Boltzmann equation in r2SCAN gives perovskite zinc metagermanate in Pnma, orthorhombic a share of the lattice thermal conductivity that is tunnelling between modes at 300 K by the Boltzmann equation in r2SCAN of 10.52 %, a ratio of the best direction's lattice thermal conductivity to the worst's at 300 K by the Boltzmann equation in r2SCAN of 1.11, a lattice thermal conductivity in its worst direction at 300 K by the Boltzmann equation in r2SCAN of 6.47 W/(m K), a mean width of the phonons, as a share of their frequency, in r2SCAN at 300 K of 2.4 % and a mean lattice thermal conductivity in r2SCAN at 300 K of 6.94 W/(m K).

Boltzmann equation in r2SCAN+rVV10 gives ordered Sn0.5Ge0.5Te in Pm, monoclinic a share of the lattice thermal conductivity that is tunnelling between modes at 300 K by the Boltzmann equation in r2SCAN of 3.65 %, a ratio of the lattice thermal conductivity in r2SCAN with dispersion forces at 300 K in the best direction to that in the worst of 1.4, a lattice thermal conductivity in r2SCAN with dispersion forces at 300 K in the worst direction of 2.08 W/(m K), a mean width of the phonons, as a share of their frequency, in r2SCAN with dispersion forces at 300 K of 2.4 % and a mean lattice thermal conductivity at 300 K by the Boltzmann equation in r2SCAN of 2.44 W/(m K).

Boltzmann equation in r2SCAN+rVV10 gives Pt7I8Br6 in Cmce, orthorhombic (remark: relaxed again to a volume 8% smaller than its try's) a share of the lattice thermal conductivity that is tunnelling between modes at 300 K by the Boltzmann equation in r2SCAN of 11.80 % and a mean width of the phonons, as a share of their frequency, at 300 K by the Boltzmann equation in r2SCAN of 2.21 %.

Boltzmann equation in r2SCAN+rVV10 predicts that Pt(SO4)2 (platinic sulfate) in C2/m, monoclinic has a share of the lattice thermal conductivity that is tunnelling between modes at 300 K by the Boltzmann equation in r2SCAN of 3.27 %, a ratio of the best direction's lattice thermal conductivity to the worst's at 300 K by the Boltzmann equation in r2SCAN of 20.87, a lattice thermal conductivity in its worst direction at 300 K by the Boltzmann equation in r2SCAN of 0.64 W/(m K), a mean width of the phonons, as a share of their frequency, at 300 K by the Boltzmann equation in r2SCAN of 1.84 % and a mean lattice thermal conductivity in r2SCAN with dispersion forces at 300 K of 5.1 W/(m K).

Boltzmann equation in r2SCAN+rVV10 predicts that AgMg2GaSe4 in I-42m has a share of the lattice thermal conductivity that is tunnelling between modes at 300 K by the Boltzmann equation in r2SCAN of 4.04 %, a ratio of the best direction's lattice thermal conductivity to the worst's at 300 K by the Boltzmann equation in r2SCAN of 1.07, a lattice thermal conductivity in its worst direction at 300 K by the Boltzmann equation in r2SCAN of 2.27 W/(m K), a mean width of the phonons, as a share of their frequency, at 300 K by the Boltzmann equation in r2SCAN of 1.98 % and a mean lattice thermal conductivity in r2SCAN with dispersion forces at 300 K of 2.4 W/(m K).

Boltzmann equation in r2SCAN predicts that LuCuO2 in P63/mmc has a share of the lattice thermal conductivity that is tunnelling between modes at 300 K by the Boltzmann equation in r2SCAN of 3.08 %, a ratio of the best direction's lattice thermal conductivity to the worst's at 300 K by the Boltzmann equation in r2SCAN of 1.34, a lattice thermal conductivity in r2SCAN at 300 K in the worst direction of 17.8 W/(m K), a mean width of the phonons, as a share of their frequency, at 300 K by the Boltzmann equation in r2SCAN of 1.51 % and a mean lattice thermal conductivity at 300 K by the Boltzmann equation in r2SCAN of 19.86 W/(m K).

Boltzmann equation in r2SCAN predicts that LaNdRhIrO6 in P21, monoclinic has a share of the lattice thermal conductivity that is tunnelling between modes at 300 K by the Boltzmann equation in r2SCAN of 5.85 %, a ratio of the best direction's lattice thermal conductivity to the worst's at 300 K by the Boltzmann equation in r2SCAN of 1.16, a lattice thermal conductivity in its worst direction at 300 K by the Boltzmann equation in r2SCAN of 5.49 W/(m K), a mean width of the phonons, as a share of their frequency, at 300 K by the Boltzmann equation in r2SCAN of 2.00 % and a mean lattice thermal conductivity in r2SCAN at 300 K of 5.8 W/(m K).

Boltzmann equation in r2SCAN gives Cu2GeO3 in Cm, monoclinic a share of the lattice thermal conductivity that is tunnelling between modes at 300 K by the Boltzmann equation in r2SCAN of 3.79 %, a ratio of the lattice thermal conductivity in r2SCAN at 300 K in the best direction to that in the worst of 1.8, a lattice thermal conductivity in r2SCAN at 300 K in the worst direction of 5.91 W/(m K), a mean width of the phonons, as a share of their frequency, in r2SCAN at 300 K of 1.7 % and a mean lattice thermal conductivity at 300 K by the Boltzmann equation in r2SCAN of 7.52 W/(m K).